Simulation summary

α-Al₂O₃, Au in an interstitial position (Auᵢ), charge 0, spin 1/2, about C1 symmetry, nucleus: Au with 3 O at 2.13 to 2.23 Å and 4 Al at 2.28 to 2.41 Å, part of the defect and with the most spin; r2SCAN on HSE06 geometries (remark: transition-metal guests' couplings missed their lab check; this charge is never the stable one); ¹⁹⁷Au isotropic hyperfine coupling constant 1906 MHz; ¹⁹⁷Au anisotropic hyperfine coupling b (A∥ = a + 2b) 2.05 MHz